First-principles data

monoclinic AgAsGa2O6 (C2/c, monoclinic) was studied in r2SCAN meta-GGA, where its E_hull equals 70 meV/atom, its cohesive energy per atom equals 4.34 eV atom⁻¹ and its mass per unit volume equals 5.20 g/cm³. Within r2SCAN meta-GGA, monoclinic Ce2Ru2Y (C2/c, monoclinic) is found to have a principal component of the electric field gradient at the yttrium site of 6.31 ×10²¹ V/m², an electric field gradient asymmetry η at the yttrium nucleus of 0.21, a principal component of the electric field gradient at the ruthenium site of 15.3 ×10²¹ V/m², an electric field gradient asymmetry η at the ruthenium nucleus of 0.84, an unsigned quadrupole coupling constant (QCC) of Ru of 170 MHz and a highest NQR transition frequency for Ru of 46.1 MHz.